First-principles data

Q: What does HISS give for the (11$\bar{2}$0) KInO$_{2}$ surface (space group P6$_{3}$/mmc, no. 194) (8.3 Å slab)?
A: The EA is 1.54 eV.

Q: What does MS-PBEl give for the (10$\bar{1}$0) LiTl$_{2}$TiCl$_{6}$ surface (space group P$\bar{3}$m1, no. 164) (5.9 Å slab)?
A: The EA is 3.51 eV.